Computed values

formula; space group; theory; remark; photon energy at which the absorption coefficient reaches 1 μm⁻¹ [eV]
RbSn2F5; Imm2; an independent-particle absorption spectrum (r2SCAN+rVV10, shifted to HSE06's gap); by direct transitions alone, 0.06 eV above the indirect gap; 4.51